Computed values

PBEsol on HSE06 geometries run on monoclinic ZrO2, Ge–Y complex (GeZr–YZr), charge 0, spin 1/2, about C1 symmetry, nucleus: Zr with 7 O at 2.02 to 2.36 Å, 2.12 Å from the atom with the most spin (remark: a lower, rearranged state exists) finished: quadrupole coupling eQVzz/h of ⁹¹Zr = -40.6 MHz, net spin on the atom (in its Voronoi cell) = -0.012 electrons
r²SCAN on HSE06 geometries run on HfZrO4 [Pc], F on O's site next to N on O's site, polar orthorhombic phase, Hf and Zr in alternate (001) planes, charge +1, spin 1/2, on the O site with 1 Hf and 2 Zr at a mean 2.11 Å and the O site with 2 Hf and 1 Zr at a mean 2.11 Å, about C1 symmetry, nucleus: Zr with 6 O at 2.03 to 2.30 Å and 1 N at 2.22 Å, 2.22 Å from the atom with the most spin (remark: this charge is never the stable one; the sign means little, as η is near 1) finished: quadrupole coupling eQVzz/h of ⁹¹Zr = 16.5 MHz